Within r2SCAN, La2Cu4Ge3Si (P-4m2) is found to have a ρλ figure of merit along the worst transport axis of 23.6 ×10⁻¹⁶ Ω m².

Within r2SCAN, Al3AuNb2 (P63/mmc) is found to have a ρλ figure of merit along the worst transport axis of 51.0 ×10⁻¹⁶ Ω m².